Simulation summary

ωB97M-V/C-PCM//B3LYP-D4 with no outer waters run on the aqueous equilibrium [Co(NH3)(H2O)5]³⁺ + NH3 ⇌ [Co(NH3)2(H2O)4]³⁺ + H2O (remark: the same calculation in ωB97M-V/SMD missed its lab check) finished: log K for binding at 25 °C = 12.4
LC-ωPBE-D3(BJ)/SMD//B3LYP-D4 with no outer waters run on ligand exchange reaction [Fe(NH3)3(H2O)3]²⁺ + NH3 → [Fe(NH3)4(H2O)2]²⁺ + H2O in water (remark: the same calculation in ωB97M-V/SMD missed its lab check; the method's mean absolute error on like measurements is 8.8 log units; a species may have a lower form) finished: log K for binding at 25 °C = 3.7
PBE0-D3(BJ)/SMD//B3LYP-D4 with 12 explicit outer waters run on the aqueous equilibrium [MoF5(H2O)] + F⁻ ⇌ [MoF6]⁻ + H2O (remark: the same calculation in ωB97M-V/SMD missed its lab check; the method's mean absolute error on like measurements is 2.2 log units) finished: log K for binding at 25 °C = 0.4
r2SCAN-D4/SMD//B3LYP-D4 with no outer waters run on aqueous equilibrium [Co(HO2)2(H2O)3] + HO2⁻ ⇌ [Co(HO2)3(H2O)3]⁻, ligand, in any protonation state: peroxide (remark: the same calculation in ωB97M-V/SMD missed its lab check; the method's mean absolute error on like measurements is 8.8 log units) finished: log K for binding at 25 °C = 6.4
r2SCAN-D4/SMD//B3LYP-D4 with no outer waters run on the aqueous equilibrium [Au(H2O)2]⁺ + C2H3O2⁻ ⇌ [Au(C2H3O2)(H2O)] + H2O, ligand, in any protonation state: acetate (remark: the same calculation in ωB97M-V/SMD missed its lab check; the method's mean absolute error on like measurements is 8.8 log units) finished: log K for binding at 25 °C = 11.6
PBE0-D3(BJ)/SMD//B3LYP-D4 with 12 explicit outer waters run on Cl⁻ binding to [Au(H2O)2]⁺ in water (giving [AuCl(H2O)] + H2O) (remark: the same calculation in ωB97M-V/SMD missed its lab check; the method's mean absolute error on like measurements is 2.2 log units) finished: log K for binding at 25 °C = 7.2
PBE0-D3(BJ)/SMD//B3LYP-D4 with no outer waters run on the aqueous equilibrium [Ru(H2O)6]³⁺ + C6H5O3⁻ ⇌ [Ru(C6H5O3)(H2O)4]²⁺ + 2 H2O, ligand, in any protonation state: maltolate (remark: the same calculation in ωB97M-V/SMD missed its lab check; the method's mean absolute error on like measurements is 8.8 log units) finished: log K for binding at 25 °C = 31.2
r2SCAN-D4/SMD//B3LYP-D4 with no outer waters run on [SnF(H2O)3]⁺(aq) + F⁻(aq) ⇌ [SnF2(H2O)](aq) + 2 H2O (remark: the same calculation in ωB97M-V/SMD missed its lab check; the method's mean absolute error on like measurements is 8.8 log units) finished: log K for binding at 25 °C = 20.5
r2SCAN-D4/SMD//B3LYP-D4 with no outer waters run on the aqueous equilibrium [Al(SO4)(H2O)5]⁺ + SO4²⁻ ⇌ [Al(SO4)2(H2O)4]⁻ + H2O, ligand, in any protonation state: sulfate (remark: the same calculation in ωB97M-V/SMD missed its lab check; the method's mean absolute error on like measurements is 8.8 log units) finished: log K for binding at 25 °C = 14.6
PBE0-D3(BJ)/SMD//B3LYP-D4 with 12 explicit outer waters run on F⁻ binding to [TiF2(H2O)4]⁺ in water (giving [TiF3(H2O)3] + H2O) (remark: the same calculation in ωB97M-V/SMD missed its lab check; the method's mean absolute error on like measurements is 2.2 log units) finished: log K for binding at 25 °C = 0.7
PBE0-D3(BJ)/SMD//B3LYP-D4 with no outer waters run on the aqueous equilibrium [Zn(H2O)6]²⁺ + H2P2O7²⁻ ⇌ [Zn(H2P2O7)(H2O)4] + 2 H2O, ligand, in any protonation state: pyrophosphate (remark: the same calculation in ωB97M-V/SMD missed its lab check; the method's mean absolute error on like measurements is 8.8 log units) finished: log K for binding at 25 °C = 12.4
ωB97M-V/C-PCM//B3LYP-D4 with no outer waters run on complex formation in water (HO2⁻ + [Ce(H2O)8]³⁺ ⇌ [Ce(HO2)(H2O)6]²⁺ + 2 H2O), ligand, in any protonation state: peroxide (remark: the same calculation in ωB97M-V/SMD missed its lab check) finished: log K for binding at 25 °C = 22.5
LC-ωPBE-D3(BJ)/SMD//B3LYP-D4 with no outer waters run on the aqueous equilibrium [PtCl3(H2O)]⁻ + Cl⁻ ⇌ [PtCl4]²⁻ + H2O (remark: the same calculation in ωB97M-V/SMD missed its lab check; the method's mean absolute error on like measurements is 8.8 log units) finished: log K for binding at 25 °C = 6.6
ωB97M-V/C-PCM//B3LYP-D4 with no outer waters run on ligand substitution in water (C4H4O6²⁻ + [Ce(H2O)8]³⁺ ⇌ [Ce(C4H4O6)(H2O)6]⁺ + 2 H2O), ligand, in any protonation state: L-tartrate (remark: the same calculation in ωB97M-V/SMD missed its lab check) finished: log K for binding at 25 °C = 21.2
PBE0-D3(BJ)/SMD//B3LYP-D4 with no outer waters run on [WCl5(H2O)] + Cl⁻ = [WCl6]⁻ + H2O in water (remark: the same calculation in ωB97M-V/SMD missed its lab check; the method's mean absolute error on like measurements is 8.8 log units; a structure keeps a stray imaginary mode) finished: log K for binding at 25 °C = 11.8
LC-ωPBE-D3(BJ)/SMD//B3LYP-D4 with no outer waters run on C3H6NO2⁻ binding to [Cu(H2O)4]⁺ in water to give [Cu(C3H6NO2)(H2O)] with release of 3 H2O, ligand, in any protonation state: L-alaninate (remark: the same calculation in ωB97M-V/SMD missed its lab check; the method's mean absolute error on like measurements is 8.8 log units) finished: log K for binding at 25 °C = 14.3